With r²SCAN, we obtain for the vacancy-Al pair (V_Ga–Al_Ga) in wurtzite gallium(III) nitride (#186) (in the energetically most favorable arrangement on its migration route) (remark: a rival form or path lies close; not checked against measurements) a minimum principal component of the elastic dipole tensor, charge state -3, Fermi level at the valence band maximum (positive for expansion) of 0.5 eV, an intermediate principal value of the elastic dipole tensor (positive = expansive) for charge state -3, Fermi level at the VBM of 0.7 eV and a highest elastic dipole principal value for the defect with charge -3, Fermi level at the top of the valence band (expansion positive) of 7.1 eV.
With r2SCAN+rVV10, we obtain for one H2O molecule in HfSiO₄ (amorphous) (energetically preferred site in one glass model, centered 2.44 Å from the nearest atom of the unperturbed network, closest approach H–O at 1.57 Å, guest at rest) (remark: a learned potential made the glass; bonds of the glass change; for the intact gas, which may also react with the glass) a highest harmonic eigenfrequency of the guest with the glass immobilised of 3330 1/cm, a 2nd highest harmonic vibrational wavenumber of the guest in the rigid glass of 2500 1/cm, a 3rd highest harmonic frequency of the guest (host atoms fixed) of 1480 1/cm, a rigid-host harmonic frequency ω of guest mode 4 (in descending order of frequency) of 1110 1/cm, a rigid-host harmonic frequency ω of guest mode 5 (in descending order of frequency) of 830 1/cm and a rigid-host harmonic frequency ω of guest mode 6 (in descending order of frequency) of 700 1/cm.
With HSE06, we obtain for an O vacancy with added N near the interface of amorphous Al2O3 on amorphous InGaZnO4 (1.4 Å into the amorphous Al2O3 from interface 2) (remark: one site in one model) a total spin magnetisation in charge state -1 of 0.00 μB, a d(N–Al), shortest bond of the N atom, q = -1 of 1.801 angstrom and a Q(N) from IAO analysis, charge state -1 of -1.15 e.
Calculations on tetragonal (P42/nmc) Hf0.5Zr0.5O2 with Al on 6.25% of the cation sites, Si on 3.12% of the cation sites and compensating vacancies on 1.56% of the O sites (stress-free, one quasi-random Zr15Hf14Al2SiO63 cell) with PBEsol (remark: not checked against measurements; the tetragonal cell is distorted, and is tetragonal only on average) yield a pseudocubic short-axis length of 5.035 angstrom, an intermediate pseudocubic lattice parameter of 5.058 angstrom and a longest cell edge in the pseudocubic setting of 5.185 angstrom.
Calculations on the reaction Y* + WF6(g) → [1 W in Y's place, with 3 F adsorbed]* + YF3(g) at a top Y atom (originally bonded to 5 O) on clean bixbyite Y₂O₃(111) (cell area 1.94 nm²) with HSE06-D3(BJ)//r2SCAN+rVV10 (remark: not checked against measurements) yield a reaction energy ΔE of the surface conversion of -4.90 eV.
Calculations on the decomposition of surface-bound MoI₃ to surface-bound MoI₂ and iodine adatom on Mo(111) with rev-vdW-DF2 (remark: this method puts whole depositions too far uphill) yield a ΔE_rxn (species adsorbed separately) of 0.02 eV.
Calculations on the decomposition of surface-bound CH₂CHCH₂ to surface-bound CH₂CCH₂ and hydrogen adatom on Cu(111) with RPBE//rev-vdW-DF2 yield an activation energy from the adsorbed reactant of 1.72 eV.
With r2SCAN+rVV10, we obtain for tricarbonyl(trimethylenemethane)ruthenium adsorbed on a full inhibitor layer of benzaldehyde (bound by benzaldehyde → C7H5O* + ½ H2; 2.5 per nm²), less one molecule per cell, on clean Ru(0001) (supercell area of 1.57 nm²) (remark: not checked against measurements; it binds more strongly between the inhibitors) a molecular E_ads, negative for exothermic adsorption of -0.81 eV.
Calculations on (O₂)_i in low-density a-InGaZnO₄ (ρ = 5.53 g cm⁻³) (cavity-adjacent position occupied in the 0 charge state by spin-triplet O₂, both O atoms uncoordinated by metal) with HSE06 (relaxed in HSE06) (remark: a learned potential made the glass; not checked against measurements, and a related check on crystals missed; one site in one model) yield a charge-state transition level (0/-2) under the CBM of 0.59 eV.
Calculations on Fe at the In position (Fe_In) in bixbyite indium sesquioxide (charge +1, spin 2, on the In site with 6 O at a mean 2.19 Å, about C2 symmetry, nucleus: In with 6 O at 2.16 to 2.32 Å, 3.81 Å from the atom with the most spin, mean of 2 alike) with HSE06 (remark: the isotropic part lacks core polarization) yield a smallest-magnitude principal component of the indium-115 hyperfine interaction of 10.2 MHz, an indium-115 hyperfine tensor eigenvalue with the second-largest absolute value of 10.4 MHz and a largest-magnitude principal component of the indium-115 hyperfine interaction of 11.9 MHz.
Calculations on a Ge-centred dangling bond with O₂Ge back-bonds near the interface of GeO₂ on Ge(001), model #2 (within non-crystalline GeO₂, 1.2 Å from interface no. 1) with r²SCAN (remark: one site in one model; one charge is only metastable; the same calculation in HSE06 missed its lab check) yield a thermodynamic transition level ε(+1/0) relative to the Ge valence band maximum of 0.31 eV.
Calculations on C at the N position (C_N) in 2H-aluminum nitride (charge +2, spin 1/2, about Cs symmetry, nucleus: C with 1 N at 1.59 Å and 4 Al at 1.95 to 2.30 Å, part of the defect and with the most spin) with HSE06 (remark: this charge is never the stable one; the ground state is unsure) yield a ¹³C Fermi contact term a of 46.6 MHz, a ¹³C anisotropic hyperfine parameter b (A∥ = a + 2b) of 55.9 MHz, an integrated spin magnetization in the atom's Voronoi volume of 0.607 electrons, a local s-channel spin population (PAW-sphere projection) of 0.017 electrons and a p-projected spin magnetization within the atom's PAW sphere of 0.303 electrons.
With r²SCAN, we obtain for a Ga atom (bonded to 4 O; 3.80 Å from the defect) at interstitial H (charge +1; as a hydroxyl; nearest metals In at 2.6 Å, In at 2.6 Å, In at 2.8 Å, In at 2.9 Å and In at 3.1 Å) in amorphous mixed oxide of indium, gallium and zinc in the atomic proportions 3:1:1 (remark: not checked against measurements; a learned potential made the glass; without the cell's charged background, about 0.2 eV higher per unit of positive charge; with the core hole its sign may differ) an initial-state Ga 1s core-level shift (CLS) from the mean Ga binding energy in the defect-free film of -0.22 eV and a defect-induced initial-state shift in the Ga 1s binding energy of the same atom of 0.01 eV.
Calculations on perovskite SrTiO₃ with 2 substitutional Al_Ti and 1 V_O in 4 formula units (energetically most favorable arrangement found, stress-free cell (P4/mmm)) with HSE06 on r2SCAN+rVV10 geometries (remark: not checked against measurements) yield a calculated band-gap energy of 3.7 eV.
With r2SCAN ΔSCF, we obtain for a Cu interstitial defect (Cuᵢ) in monoclinic hafnium dioxide (charge +3, atom: O with 1 Cu at 1.83 Å and 3 Hf at 2.18 to 2.24 Å, 1.8 Å from the defect) (remark: such values missed their lab check; less sure, as charge may have moved towards the hole) an oxygen 1s core-electron binding energy minus its value at the same site in the defect-free lattice of 1.52 eV, an O 1s binding energy minus its site-averaged value in the defect-free lattice of 1.28 eV and a ΔE_B(O 1s) due to final-state effects (vs. the same site in the pristine host) of -0.54 eV.
Calculations on zinc blende Al0.75Sc0.25N with Ca on 2.08% of the cation sites and Hf on 2.08% of the cation sites (stress-free, one quasi-random Al34Sc12HfCaN48 cell) with r2SCAN+rVV10 yield an average QTAIM atomic charge of Al of 2.48 e, an average QTAIM atomic charge of Sc of 1.86 e, an average QTAIM atomic charge of Ca of 1.41 e, an average QTAIM atomic charge of Hf of 2.30 e and an average QTAIM atomic charge of N of -2.30 e.
With HSE06, we obtain for Fe on Si's site in Si2N2O (Cmc21) (charge 0, spin 2, about C1 symmetry, nucleus: Fe with 1 O at 1.77 Å and 3 N at 1.81 to 1.88 Å, part of the defect and with the most spin) an integrated spin magnetization in the atom's Voronoi volume of 3.564 electrons, a local s-channel spin population (PAW-sphere projection) of 0.016 electrons, a p-projected spin magnetization within the atom's PAW sphere of 0.078 electrons and a d contribution to the site's PAW-sphere spin magnetisation of 3.410 electrons.
Calculations on the reaction OH* → H* + O* on Si-terminated Mo5Si3(110) with harmonic transition-state theory on rev-vdW-DF2 (remark: this method missed its lab check on barriers) yield a decadic logarithm of the forward rate coefficient in s⁻¹ at 200 °C of 4.3, a decadic logarithm of the forward rate coefficient in s⁻¹ at 300 °C of 5.8, a decadic logarithm of the forward rate coefficient in s⁻¹ at 400 °C of 6.8 and a log10 of the site-normalized backward rate constant in s⁻¹ at unit coverages, 300 °C of -1.1.
With ωB97M-V//ωB97X-D3(BJ), we obtain for gaseous WF3 (name: tungsten trifluoride) (remark: not checked against measurements) a vertical detachment energy of the anion of 1.33 eV.
Calculations on the reaction [CHO2]* + Hf(NMe2)4 → NMe2* + [CHO2]Hf(NMe2)3 (Hf(NMe2)4 = tetrakis(dimethylamido)hafnium) at a full inhibitor layer of HCOOH (bound by HCOOH + NH2* → CHO2* + NH3; 4.3 per nm²) on NH₂/NH-terminated amorphous Si₃N₄ (4.3 NH₂/nm², 4.3 NH/nm²) (supercell area of 1.16 nm²) with HSE06-D3(BJ)//r2SCAN+rVV10 (remark: not checked against measurements; its edge-sharing tetrahedra may be unusually reactive; one patch of a glass that a learned potential made; other bonds change too; the slab has a lower form) yield a reaction energy from the separated reactants to the adsorbed products of -2.01 eV and an energy of the separated products relative to the separated reactants of -0.50 eV.
Calculations on the aqueous cleavage of the Si-O bond of Si(C2H5)(OH)2-OSiH3 (a cluster model of a low-k film or a silane's monolayer) by acid hydrolysis with H3O⁺ (associative pathway, 3 additional explicit waters, etchant concentration 1 mol/L) with LC-ωPBE-D3(BJ)/SMD//B3LYP-D4 (remark: this method missed its lab check; the change with temperature is unreliable; probably too high, as the hydronium must stay beside the bond) yield a log10(k_Eyring/s⁻¹) per bond at 80 °C with 1 mol/L etchant of -2.5 and a log10(k_Eyring/s⁻¹) per bond at 160 °C with 1 mol/L etchant of -1.5.
Calculations on the gas-phase reaction ReO3Cl → ReO3 + Cl with r2SCAN-D4//PBE0-D3(BJ) yield a BDE at 298 K of 422.7 kJ mol⁻¹.
Calculations on CoO(CH₂CHCH₂) on Co(0001) with rev-vdW-DF2 (remark: this method missed its lab check) yield a formation energy relative to Co(s), CH₄(g), H₂O(g) and H₂(g) of 2.57 eV.
With PBE0-D3(BJ)//ωB97X-D3(BJ), we obtain for the gas-phase dissociative electron attachment e⁻ + ZnMe2(OMe2) → ZnMe(OMe2) + CH3⁻ (remark: not checked against measurements) a minimum energy thermochemically required for the reaction at 0 K of 3.16 eV.